## amorphous InGaZnO4, O atom (bonded to 1 Ga and 2 Zn; to 1 In, 1 Ga and 2 Zn without the defect; 3.02 Å from the defect) at an O vacancy (charge 0; the missing O was bonded to 1 Ga and 2 Zn; nearest metals Ga at 1.5 Å, Zn at 1.5 Å, Zn at 2.2 Å, Ga at 3.2 Å and Ga at 3.6 Å)
r2SCAN results
remark: not checked against measurements; a learned potential made the glass; with the core hole its sign may differ
initial-state O 1s binding-energy shift (relative to its element's mean in the defect-free film): 0.04 eV
initial-state O 1s binding-energy shift (relative to the same atom without the defect): -0.03 eV